{"compound": "In2BAlN4", "space_group": "Pm", "method": "DFT-LDA", "average electron effective mass [m_0]": 0.16}
{"compound": "Sc2ZnSiO6", "space_group": "P21/c, no. 14", "method": "WC", "remark": "doubtful: it includes the strain energy of another functional's geometry", "E_form [eV atom⁻¹]": -2.9}
{"compound": "ordered In0.8Al0.2P0.4As0.6", "space_group": "R3m, no. 160", "method": "GGA-PBE", "a-axis length [angstrom]": 4.240, "lattice constant c [angstrom]": 52.13, "density [g/cm^3]": 4.745, "average nearest-neighbor distance [angstrom]": 2.572}
{"compound": "LiCaP", "space_group": "P-62m", "method": "PET-OMat-S (machine-learned potential)", "lowest zone-center optical phonon frequency (negative if imaginary) [1/cm]": 147.2}